Relaxed structures from a DFT study of these cases:
- an O vacancy with added F near the interface of amorphous Al2O3 on monolayer WSe2
- an O vacancy near the interface of amorphous Al2O3 on monolayer WSe2

They can include metastable forms and reference structures, such as a clean host or a free molecule. Learned potentials proposed many of the starting structures, and made any amorphous part.

A periodic cell (Al64H8O100Se32W16), relaxed in r2SCAN+rVV10:
220
Lattice="13.1978 0 0 0 11.4296 0 0 0 19.3007" pbc="T T T"
Se 5.542 9.602 1.545
Se 0.61 1.011 1.615
Se 3.885 1.027 1.571
Se 7.196 1.037 1.568
Se 10.502 1.033 1.599
Se 2.231 3.878 1.581
Se 5.54 3.876 1.569
Se 8.838 3.896 1.6
Se 12.13 3.913 1.638
Se 0.579 6.74 1.587
Se 3.886 6.722 1.552
Se 7.199 6.733 1.559
Se 10.489 6.765 1.608
Se 2.237 9.597 1.567
Se 8.851 9.607 1.565
Se 12.139 9.609 1.582
W 5.541 0.074 3.228
W 8.837 0.079 3.239
W 3.889 2.931 3.245
W 7.187 2.936 3.249
W 2.242 5.784 3.24
W 5.541 5.786 3.227
W 0.59 8.646 3.242
W 3.901 8.631 3.21
W 7.187 8.648 3.216
W 2.258 0.066 3.253
W 12.149 0.071 3.264
W 0.6 2.932 3.271
W 10.481 2.936 3.27
W 8.838 5.799 3.257
W 12.133 5.811 3.278
W 10.491 8.663 3.258
Se 0.607 1.02 4.919
Se 3.905 1.025 4.914
Se 7.181 1.026 4.907
Se 10.483 1.019 4.924
Se 2.25 3.888 4.927
Se 5.537 3.89 4.909
Se 8.825 3.89 4.927
Se 12.138 3.891 4.939
Se 0.599 6.743 4.916
Se 3.896 6.736 4.893
Se 7.177 6.756 4.896
Se 10.477 6.765 4.937
Se 2.268 9.568 4.886
Se 5.537 9.591 4.883
Se 8.816 9.603 4.887
Se 12.148 9.601 4.925
H 1.72 8.147 7.182
H 1.779 11.162 7.253
H 9.652 6.163 7.627
O 7.323 8.814 7.631
O 12.323 0.521 7.711
H 7.633 7.889 7.7
O 1.457 2.035 7.922
O 9.906 10.028 7.863
O 1.523 10.472 7.88
O 7.156 3.393 8.015
O 9.62 5.264 7.978
O 1.599 7.645 8.001
Al 10.619 0.208 8.127
O 7.081 6.111 8.146
O 8.967 0.82 8.185
O 4.521 7.51 8.237
O 12.248 6.009 8.299
Al 8.177 10.411 8.28
O 6.46 10.839 8.342
O 11.768 3.211 8.37
O 12.268 8.909 8.37
O 4.401 1.73 8.495
Al 13.017 2.063 8.462
O 4.594 4.542 8.471
Al 5.67 9.071 8.487
Al 13.048 10.517 8.63
Al 5.493 6.103 8.715
Al 13.106 7.39 8.679
Al 5.591 3.039 8.825
Al 8.047 4.815 8.759
Al 11.171 4.761 8.78
O 4.187 10.139 8.77
Al 8.169 2.189 8.871
Al 2.688 1.846 9.077
Al 2.984 7.303 9.094
Al 5.16 0.219 9.168
Al 10.71 9.21 9.297
Al 2.493 10.159 9.471
O 9.217 3.364 9.593
O 9.559 7.894 9.584
O 11.389 10.988 9.703
O 6.748 1.721 9.79
O 2.462 5.756 9.794
O 6.406 8.211 9.938
O 2.644 0.39 10.101
Al 3.682 4.47 10.068
O 0.749 10.034 10.101
O 8.461 10.244 10.104
O 13.15 1.669 10.264
O 2.467 3.114 10.346
O 0.33 7.328 10.424
O 2.917 8.528 10.357
O 5.073 6.016 10.522
O 5.128 3.424 10.601
O 7.622 4.886 10.602
O 10.66 5.344 10.555
Al 8.114 8.527 10.645
O 4.999 0.365 10.915
Al 1.149 5.89 11.043
O 11.411 8.681 11.014
Al 10.526 7.119 11.074
Al 11.925 0.627 11.157
Al 9.248 4.238 11.176
O 0.117 4.431 11.249
Al 13.157 9.015 11.298
Al 0.97 2.741 11.436
Al 5.983 1.75 11.456
Al 6.032 4.751 11.549
Al 5.727 7.65 11.499
Al 8.736 11.287 11.508
O 10.177 0.862 11.628
Al 3.409 0.4 11.75
O 8.939 7.353 11.803
O 10.499 3.392 12.135
Al 11.738 4.701 12.123
Al 2.847 8.321 12.138
O 7.285 0.611 12.232
O 6.906 8.88 12.15
O 12.434 10.595 12.307
O 2.135 6.287 12.433
O 3.399 10.177 12.515
O 1.786 0.945 12.583
O 6.593 3.214 12.562
O 6.468 6.282 12.627
O 11.547 6.488 12.568
O 1.146 8.73 12.614
O 9.21 9.958 12.611
O 12.456 1.68 12.667
O 4.413 7.705 12.687
O 4.247 1.82 12.791
O 1.785 3.435 13.027
O 4.513 4.741 12.984
O 8.773 4.981 13.062
Al 8.142 6.607 13.108
Al 10.579 1.879 13.236
Al 10.883 10.06 13.213
Al 0.259 0.457 13.54
Al 7.75 9.409 13.574
Al 2.684 5.092 13.687
O 8.736 2.16 13.799
Al 5.166 3.158 13.846
Al 7.915 3.694 13.848
O 12.222 4.31 13.795
Al 5.061 6.411 13.822
Al 2.705 1.911 13.905
Al 7.475 0.946 13.958
O 10.772 0.12 14.107
Al 11.78 7 14.242
Al 3.822 10.272 14.211
O 11.003 8.657 14.346
Al 1.063 8.943 14.335
Al 0.482 3.563 14.355
O 8.064 7.834 14.38
O 7.815 10.813 14.664
O 6.133 1.747 14.811
O 6.531 4.277 14.801
O 3.606 6.157 14.829
O 5.371 9.867 14.808
O 0.4 10.526 14.768
O 3.241 0.413 14.899
O 0.895 1.863 14.852
O 3.649 3.189 14.913
O 2.732 9.026 14.939
O 10.984 2.326 14.995
O 1.419 4.928 14.987
O 0.141 7.592 14.996
Al 11.195 4.059 15.305
O 11.053 5.926 15.443
O 5.895 6.892 15.467
Al 10.602 0.665 15.783
O 9.401 4.155 15.931
Al 7.58 7.577 16.128
Al 10.55 8.898 16.127
O 12.805 3.64 16.208
Al 4.412 6.429 16.347
O 8.921 1.159 16.406
O 9.861 10.43 16.425
Al 8.164 10.872 16.449
Al 6.61 4.677 16.515
Al 5.671 10.077 16.496
O 12.197 0.526 16.597
Al 6.06 1.715 16.599
O 9.424 7.666 16.597
Al 0.153 10.576 16.618
Al 3.169 0.503 16.677
Al 0.244 1.873 16.661
Al 3.626 3.473 16.679
Al 0.903 4.83 16.676
Al 9.654 5.886 16.697
Al 2.963 8.949 16.747
Al 0.135 7.794 16.819
O 7.177 9.187 16.789
O 7.774 5.924 16.913
O 12.105 9.066 16.921
O 6.553 0.113 17.038
Al 8.926 2.79 16.995
O 4.847 4.78 16.971
O 1.456 0.514 17.102
O 4.323 1.858 17.105
O 1.278 9.159 17.114
O 3.973 10.382 17.11
O 7.114 3.062 17.178
O 2.03 3.63 17.305
O 3.766 7.6 17.371
O 0.366 6.246 17.484
O 10.529 5.416 18.149
O 10.179 2.823 18.218
H 11.433 5.744 18.228
H 11.736 2.381 18.342
O 12.746 2.236 18.386
H 10.383 3.781 18.386
H 13.108 2.971 18.901
